{"formula": "bare TiN(100)", "case": "reaction Ru(chd)(CO)3 → Ru(chd)(CO)2* + CO* (Ru(chd)(CO)3 = tricarbonyl(1,3-cyclohexadiene)ruthenium) at a full inhibitor layer of butanal (bound by butanal → C4H7O* + ½ H2; 5.6 per nm²), less one molecule per cell,, 1.78 nm² cell, gas at 10 Pa", "xc": "transition-state theory on rev-vdW-DF2//r2SCAN+rVV10", "remark": "not checked against measurements; its electronic state is in doubt; the product can fall back, so it assumes a further step that takes 1 s; with estimated vibrations", "lg(r_net / s⁻¹) per site, competing pathways excluded, T = 150 °C": -28.9, "lg(r_net / s⁻¹) per site, competing pathways excluded, T = 250 °C": -26.3, "lg(r_net / s⁻¹) per site, competing pathways excluded, T = 350 °C": -24.5}
{"formula": "amorphous HfO₂ with 6.7 OH/nm²", "case": "reaction C3H7Cl2OSi* + H2O → C3H8Cl2OSi + OH* at a full inhibitor layer of trichloro(propyl)silane (bound by Si(nPr)Cl3 + H* → SiC3H7Cl2* + HCl; 2.5 per nm²), cell footprint 1.19 nm², gas pressure set to 10 Pa", "xc": "transition-state theory on ωB97M-V//r2SCAN+rVV10", "remark": "r2SCAN+rVV10 missed its lab check on layers' densities and losses; one patch of a glass that a learned potential made; the loss may only thin the layer", "lg(r_net / s⁻¹) per site, competing pathways excluded, T = 150 °C": -5.3, "lg(r_net / s⁻¹) per site, competing pathways excluded, T = 250 °C": -3.5, "lg(r_net / s⁻¹) per site, competing pathways excluded, T = 350 °C": -2.9, "lg(r_net / s⁻¹) per site, competing pathways excluded, T = 450 °C": -2.4}
{"formula": "amorphous SiO2 with 4.1 OH per nm²", "case": "reaction O-H* + Hf(OtBu)4 → O-Hf(OtBu)3* + tBuOH (Hf(OtBu)4 = tetrakis(tert-butoxo)hafnium) at a full inhibitor layer of bis(dimethylamino)dimethylsilane (bound by SiMe2(NMe2)2 + H* → SiC4H12N* + C2H7N; 2.1 per nm²), 1.45 nm² cell, gas at 10 Pa", "xc": "transition-state theory on HSE06-D3(BJ)//r2SCAN+rVV10", "remark": "not checked against measurements; crowded by its periodic images; one patch of a glass that a learned potential made; the slab has a lower form; with estimated vibrations", "lg(r_net / s⁻¹) per site, competing pathways excluded, T = 150 °C": -17.1, "lg(r_net / s⁻¹) per site, competing pathways excluded, T = 250 °C": -15.0, "lg(r_net / s⁻¹) per site, competing pathways excluded, T = 350 °C": -13.6}
{"formula": "pristine W(110)", "case": "reaction Mo(MeCp)(CO)2(NO) → O* + C8H7MoNO2* (Mo(MeCp)(CO)2(NO) = dicarbonyl(methylcyclopentadienyl)(nitrosyl)molybdenum) at a full inhibitor layer of (dimethylamino)trimethylsilane (bound by SiMe3(NMe2) → SiC5H14N* + ½ H2; 2.0 per nm²), cell footprint 1.48 nm², gas pressure set to 10 Pa", "xc": "transition-state theory on optB88-vdW//r2SCAN+rVV10", "remark": "not checked against measurements; from a constrained structure, not a true saddle; the inhibitors move aside, over an unknown barrier; the top may be a constrained point on the way into the layer; with estimated vibrations", "lg(r_net / s⁻¹) per site, competing pathways excluded, T = 150 °C": -3.9, "lg(r_net / s⁻¹) per site, competing pathways excluded, T = 250 °C": -4.1, "lg(r_net / s⁻¹) per site, competing pathways excluded, T = 350 °C": -4.2}
{"formula": "amorphous Si3N4 with 4.3 NH2 and 4.3 NH per nm²", "case": "reaction N-H* + MoO2Cl2 → N-MoO2Cl* + HCl at a full inhibitor layer of acetic acid (bound by AcOH + NH2* → C2H3O2* + NH3; 4.3 per nm²), 1.16 nm² cell, gas at 10 Pa", "xc": "transition-state theory on r2SCAN+rVV10", "remark": "not checked against measurements; its edge-sharing tetrahedra may be unusually reactive; one patch of a glass that a learned potential made; the slab has a lower form; with estimated vibrations", "lg(r_net / s⁻¹) per site, competing pathways excluded, T = 250 °C": -4.2, "lg(r_net / s⁻¹) per site, competing pathways excluded, T = 400 °C": -3.3, "lg(r_net / s⁻¹) per site, competing pathways excluded, T = 550 °C": -2.7}
{"formula": "pristine Ru(0001)", "case": "reaction [C4H9S]* + HfCl4 → Cl* + [C4H9S]HfCl3 at a full inhibitor layer of butanethiol (bound by BuSH → C4H9S* + ½ H2; 5.7 per nm²), cell footprint 1.57 nm², gas pressure set to 10 Pa", "xc": "transition-state theory on r2SCAN+rVV10", "remark": "not checked against measurements; from a constrained structure, not a true saddle; the separated products may be too high; the top may be a constrained point on the way into the layer; with estimated vibrations", "lg(r_net / s⁻¹) per site, competing pathways excluded, T = 150 °C": -24.1, "lg(r_net / s⁻¹) per site, competing pathways excluded, T = 250 °C": -19.4, "lg(r_net / s⁻¹) per site, competing pathways excluded, T = 350 °C": -16.2}
{"formula": "bare Cu(111)", "case": "reaction [C6H5N]H* + RuO4 → [C6H5N]ORuO2(OH)* at a full inhibitor layer of aniline (bound by aniline → C6H6N* + ½ H2; 5.4 per nm²), less one molecule per cell,, 1.48 nm² cell, gas at 10 Pa", "xc": "transition-state theory on optB88-vdW//r2SCAN+rVV10", "remark": "not checked against measurements; the adsorbed precursor is ionized, so this holds only at about one per cell; with estimated vibrations", "lg(r_net / s⁻¹) per site, competing pathways excluded, T = 150 °C": -2.5, "lg(r_net / s⁻¹) per site, competing pathways excluded, T = 250 °C": -1.9, "lg(r_net / s⁻¹) per site, competing pathways excluded, T = 350 °C": -1.4}
{"formula": "amorphous Al₂O₃ with 7.2 OH/nm²", "case": "reaction O-[C3H9Si]* + WCl5 → O-WCl4* + [C3H9Si]Cl at a full inhibitor layer of (dimethylamino)trimethylsilane (bound by SiMe3(NMe2) + H* → SiC3H9* + C2H7N; 2.7 per nm²), less one molecule per cell,, cell footprint 1.11 nm², gas pressure set to 10 Pa", "xc": "transition-state theory on r2SCAN+rVV10", "remark": "not checked against measurements; one patch of a glass that a learned potential made; the slab has a lower form; with estimated vibrations", "lg(r_net / s⁻¹) per site, competing pathways excluded, T = 250 °C": -3.3, "lg(r_net / s⁻¹) per site, competing pathways excluded, T = 400 °C": -2.7, "lg(r_net / s⁻¹) per site, competing pathways excluded, T = 550 °C": -2.4}